DFT results

Task: estimate the LDA result for Cd1 Mg1 Te3 Zn1 [Cm] (remark: doubtful: it includes the strain energy of another functional's geometry).
Answer: energy relative to the composition-weighted average of CdZn2Te3 and CdMg2Te3 in their Imm2 forms 7.593 meV atom⁻¹